DFT results

harmonic transition-state theory on rev-vdW-DF2 run on the reaction Ru(CH2CHCH2)* → Ru* + CH2CHCH2* on Ru(0001) (remark: this method missed its lab check on barriers) finished: log10 kf(200 °C) in s⁻¹ = 8.4, log10 kf(300 °C) in s⁻¹ = 8.9, log10 kf(400 °C) in s⁻¹ = 9.3, log10 kb (s⁻¹ per site, unit coverages) at 300 °C = 8.4
harmonic transition-state theory on RPBE//rev-vdW-DF2 run on the reaction SiF3* → SiF2* + F* on Mo(321) finished: log10 kf(200 °C) in s⁻¹ = 11.2, log10 kf(300 °C) in s⁻¹ = 11.6, log10 kf(400 °C) in s⁻¹ = 11.8, log10 kb (s⁻¹ per site, unit coverages) at 300 °C = 4.7
harmonic transition-state theory on optB88-vdW//rev-vdW-DF2 run on reaction Rh(acac)(CO)2* + O* → Rh(CH3C(O)CHC(CH2)O)(CO)2* + OH* on Rh(111) precovered with 5.1 O per nm², 1.57 nm² cell, acac: acetylacetonate (remark: the same calculation in rev-vdW-DF2 missed its lab check on clean surfaces' barriers; may be too fast, as any rise to the separated fragments isn't counted) finished: log10(kf/s⁻¹) at 200 °C, per site at unit coverages = 2.5, log10(kf/s⁻¹) at 300 °C, per site at unit coverages = 4.2, log10(kf/s⁻¹) at 400 °C, per site at unit coverages = 5.4
harmonic transition-state theory on rev-vdW-DF2 run on SiH2OC(CH3)(CHC(CH3)(O))* → acac* + SiH2* on Ir(111), acac: acetylacetonate (remark: this method missed its lab check on barriers; a pose with a barely broken bond is lower; only an estimate, as no saddle converged; further bonds break past the saddle) finished: log10 kf(200 °C) in s⁻¹ = 11.7, log10 kf(300 °C) in s⁻¹ = 12.1, log10 kf(400 °C) in s⁻¹ = 12.3